Computed values

We ran r2SCAN on Heusler Ni₂LiGe and found that its magnetic moment per atom is 0.00 μB/atom.

When Ce₂SbTe (P4/mmm, #123) is calculated with r2SCAN+rVV10, the magnetic moment per atom is 0.57 μB/atom.

We ran r2SCAN on ReSc₂Li (Fm3̄m, #225) and found that its magnetic moment per atom is 0.00 μB/atom.

When PdCa₁₅S₁₆ (Im3̄m, #229) is calculated with r2SCAN, the magnetic moment per atom is 0.00 μB/atom.

We ran r2SCAN on Ga₂₇SbAs₂₆ (F4̄3m, #216) and found that its magnetic moment per atom is 0.00 μB/atom.

We ran r2SCAN on ZnMg₂₆O₂₇ (Fm3̄m, #225) and found that its magnetic moment per atom is 0.00 μB/atom.

When L21 InAu₂Sc is calculated with r2SCAN, the magnetic moment per atom is 0.00 μB/atom.

When Ga₁₅BN₁₆ (P3m1, #156) is calculated with r2SCANh, the magnetic moment per atom is 0.00 μB/atom.

We ran r2SCAN+rVV10 on AgBa₂O₂Cl (R3̄m, #166) and found that its magnetic moment per atom is 0.00 μB/atom.

When BiPO4 (P21/m) is calculated with r2SCAN, the magnetic moment per atom is 0.00 μB/atom.

When OsSc₂Li (Fm3̄m, #225) is calculated with r2SCAN, the magnetic moment per atom is 0.00 μB/atom.

We ran r2SCAN on Zn16SeS15 (I-43m) and found that its magnetic moment per atom is 0.00 μB/atom.

When Ca15FeS16 (I4/mmm) is calculated with r2SCAN (remark: the magnetic order is undecided), the magnetic moment per atom is 0.12 μB/atom.

We ran r2SCAN+rVV10 on L21 AlZrCu₂ and found that its magnetic moment per atom is 0.00 μB/atom.

When Ga₂₇As₂₆S (F4̄3m, #216) is calculated with r2SCANh, the magnetic moment per atom is 0.00 μB/atom.